Simulation summary

HSE06 on r2SCAN+rVV10 geometries predicts that wurtzite GaN co-doped with Mg (4.17% of cation sites) and Nb (2.08% of cation sites) (σ = 0, Ga₄₅Mg₂NbN₄₈ SQS (one configuration), homogeneous P reversal, wurtzite → h-BN-like → inverted wurtzite) (remark: not checked against measurements) has a barrier height for polarization switching of 432.2 meV per formula unit.
PBEsol on rescaled r2SCAN geometries gives the bound N–vacancy pair, with the vacancy on the Al site, in Al₃Ti (I4/mmm) (lowest-energy Al site, N coordinated by 3 Al and 2 Ti, vacancy formation energy included, N from NH₃ with H₂ released, Al referenced to the pure element) (remark: not checked against measurements) an E_sol (no ZPE) of 1.75 eV and a zero-point-corrected dissolution energy (zero-point term from r²SCAN) of 1.33 eV.
HSE06 predicts that N-decorated O vacancy near the interface of amorphous Al₂O₃ on amorphous SiO₂ (1.2 Å from interface 1 on the amorphous Al₂O₃ side) (remark: one site in one model; includes a wider rearrangement of the stack; this method missed its lab check) has a (+2/+1) charge transition level above the a-Al₂O₃ VBM of 1.72 eV and a (+1/0) charge transition level above the a-Al₂O₃ VBM of 1.95 eV.
harmonic transition-state theory on optB88-vdW//rev-vdW-DF2 predicts that the reaction Sc(CH3NC(CH3)NCH2)(Me-amd)2* → Sc(Me-amd)2* + CH3NC(CH3)NCH2* on Al/Sc-terminated Al3Sc(111) (Me-amd: N,N'-dimethylacetamidinate) (remark: the same calculation in rev-vdW-DF2 missed its lab check on barriers; the barrier may be too low, as DFT didn't follow the whole path) has a base-10 logarithm of the forward reaction rate constant in s⁻¹ at 200 °C of 6.7, a base-10 logarithm of the forward reaction rate constant in s⁻¹ at 300 °C of 7.7, a base-10 logarithm of the forward reaction rate constant in s⁻¹ at 400 °C of 8.4 and a log₁₀(k_−1/s⁻¹), reverse step, per site with θ = 1 for each reacting adsorbate, T = 300 °C of 4.6.
r2SCAN on r2SCAN+rVV10 geometries predicts that a C atom (bonded to 3 C and Ir) of gaseous (1,5-cyclooctadiene)(ethylcyclopentadienyl)iridium (Ir(EtCp)(cod)) (gas phase, single molecule) has a Q_Bader of C (ground state) of -0.02 e and a Bader charge of C with the core hole (hole charge included) of -1.19 e.
transition-state theory on HSE06-D3(BJ)//r2SCAN+rVV10 gives the reaction [C4H12NSi]* + Ru(tmm)(CO)3 → [C4H12NSi]Ru(tmm)(CO)2* + CO (Ru(tmm)(CO)3 = tricarbonyl(trimethylenemethane)ruthenium) at a full inhibitor layer of bis(dimethylamino)dimethylsilane (bound by SiMe2(NMe2)2 + H* → SiC4H12N* + C2H7N; 1.4 per nm²), less one molecule per cell, on Cu₂O(100) with bridging OH at an areal density of 5.6/nm², standing in for copper's native oxide (cell footprint 1.43 nm², gas pressure set to 10 Pa) (remark: not checked against measurements; an unconfirmed saddle; with estimated vibrations) a log10 of the site-normalised net rate (s⁻¹) at 150 °C, parallel reactions not considered of -19.7, a log10 of the site-normalised net rate (s⁻¹) at 250 °C, parallel reactions not considered of -16.0 and a log10 of the site-normalised net rate (s⁻¹) at 350 °C, parallel reactions not considered of -13.6.
HSE06 predicts that one absorbed water molecule (undissociated or split into a hydroxyl pair) in an amorphous oxide with cation ratio In:Ga:Zn = 2:1:1 (at a site beside a void where it rests at charge 0 as two hydroxyls, with O bonded to In at 2.14 Å, In at 2.14 Å, and O bonded to Zn at 2.06 Å, In at 2.12 Å, Fermi level at the conduction band minimum, against water vapour) (remark: a learned potential made the glass; not checked against measurements, and a related check on crystals missed; without dispersion; one site in one model) has an E_form, charge state 0 of -0.84 eV.
B2GP-PLYP-D3(BJ)//ωB97X-D3(BJ) predicts that gaseous PBr3 (name: phosphorus tribromide) has a vertical IE of 9.77 eV.